* AgKO₂ (Cmcm): r²SCAN ΔEf -0.82 eV per atom
* Hf3Rh5 (Pbam): HSE ΔEf -1.11 eV per atom
* Zn₅Hg₂S₇ (R3m): GGA-PBEsol ΔEf -0.62 eV per atom
* CaNaSbCl₆ (P312): BLYP ΔEf -1.89 eV per atom
* InHO (P1̄): RPA@r2SCAN (remark: doubtful: it includes the strain energy of another functional's geometry) ΔEf -0.82 eV per atom
* Zr4SSe6Te (P3m1): HSE06+D3(BJ) ΔEf -1.52 eV per atom
* ordered In₀.₇₅Al₀.₂₅Sb (C2/m), C2/m ordered phase, 46% dissimilar pairs: PET-MAD-S 1.6 (machine-learned potential) ΔEf -0.02 eV per atom
* BiLuO₃ (R3c): r²SCAN ΔEf -2.53 eV per atom
* GaPdRhTi (F4̄3m): PET-OMat-S (machine-learned potential) ΔEf -0.71 eV per atom
* NbBi₂LiSe₆ (C2/m): SevenNet-l3i5 (machine-learned potential) ΔEf -0.54 eV per atom
* AlZnDy (P6̄2m): GGA-PBEsol ΔEf -0.44 eV per atom
* HfTiZr2O8 (C2): rev-vdW-DF2 ΔEf -3.33 eV per atom
* La₂Si₂O₇ (P2₁): SCAN+rVV10 (remark: doubtful: it includes the strain energy of another functional's geometry) ΔEf -3.43 eV per atom
* Ni₂ZrSb₂ (I4/mmm): WC ΔEf -0.17 eV per atom
* CuInNiSn2 (P3m1): r²SCAN ΔEf 0.05 eV per atom
* In₇Ge₅ (Pmm2): PET-MAD-S 1.6 (machine-learned potential) ΔEf 0.24 eV per atom
* Ni₅Pd₄Fe₄ (I4/m): PET-OMat-S (machine-learned potential) ΔEf -0.05 eV per atom
* Ni₃PtFe₂V₂ (I4mm): GGA-PBEsol ΔEf -0.20 eV per atom
* Ga₅AlIn₂P₆Sb₂ (Pm): r²SCAN ΔEf -0.35 eV per atom
* MoTi₃ (I4/mmm): RPA@r2SCAN ΔEf 0.10 eV per atom
* AgPt₄Eu (F4̄3m): GGA-PBEsol (remark: not the ground state) ΔEf -0.57 eV per atom
* Sc₃N (R3̄c): r²SCAN ΔEf -0.98 eV per atom
* La2ZnPtO6 (C2/m): r²SCAN ΔEf -2.49 eV per atom
* V₂HfBaO₈ (P3̄m1): vdW-DF-C09 ΔEf -3.09 eV per atom